Simulation summary

## moissanite-6H (silicon carbide), under biaxial strain of +2.4% in the (11-20) plane, other dimensions fixed
GFN1-xTB (tight binding) results
hole mass (harmonic mean over directions): 1.004 m_e
experiment: unstrained SiC (6H, P63mc): hole mass = 1 m_e

## O8 Si2 Sn1 Zr1 (Immm), under biaxial strain of -4.5% in the (001) plane, other dimensions fixed
rigid-ion Morse (force field) results
energy relative to the unstrained cell: 114.8 meV/atom
mean in-plane stress, positive in tension: -44.54 GPa